With transition-state theory on r²SCAN+rVV10, we obtain for the reaction CoCp(CO)2 → C7H4CoO2* + H* (by C-H scission; CoCp(CO)2 = dicarbonyl(cyclopentadienyl)cobalt) at a full inhibitor layer of butanethiol (bound by BuSH → C4H9S* + ½ H2; 5.7 per nm²) on bare ruthenium(0001) (in-plane cell area 1.57 nm², pressure of the gas 10 Pa) (remark: not checked against measurements; a higher saddle may lie on the way; an unconfirmed saddle; the inhibitors move aside, over an unknown barrier; with estimated vibrations) a log10 of the pre-exponential factor for the reaction from the adsorbed state in s⁻¹ at 250 °C of 11.6 and a base-10 logarithm of the unimolecular rate constant from the adsorbed state in s⁻¹ at 250 °C of -15.3. With transition-state theory on r²SCAN+rVV10, we obtain for the reaction O-H* + Ru(PhEt)(Et-chd) → O-Ru(Et-chd)(PhEt·H)* (Ru(PhEt)(Et-chd) = (1-ethyl-1,4-cyclohexadiene)(ethylbenzene)ruthenium) on methylated amorphous SiO2 (a model of SiOCH), with 2.8 Si-CH3 and 1.4 OH per nm² (1.45 nm² cell, gas at 10 Pa) (remark: this method missed its lab check on sticking probabilities; a lower path may exist; one patch of a glass that a learned potential made; the slab may have a lower form; with estimated vibrations) a log10 of the pre-exponential factor for the reaction from the adsorbed state in s⁻¹ at 250 °C of 12.0 and a base-10 logarithm of the unimolecular rate constant from the adsorbed state in s⁻¹ at 250 °C of 0.0.